First-principles data

Task: estimate the PBE0-D3(BJ)//ωB97X-D3(BJ) result for the prereaction complex for gas-phase formation of RhH(CH$_{2}$CHCH$_{2}$)(SH)(CO) from Rh(CH$_{2}$CHCH$_{2}$)(CO) and H$_{2}$S by oxidative addition (OA) (spin singlet) (remark: not checked against measurements).
Answer: enthalpy at 298 K relative to the separated reactants -115.6 kJ/mol

Q: What does PBE0-D3(BJ)//ωB97X-D3(BJ) give for the ReF$_{6}$···HN(CH$_{3}$)$_{2}$ reactant complex on the gas-phase protonolysis pathway to Re(N(CH$_{3}$)$_{2}$)F$_{5}$ + HF (2S+1 = 2) (remark: not checked against measurements; strong spin-orbit coupling is left out)?
A: The enthalpy at 298 K relative to the separated reactants is -76.9 kJ/mol.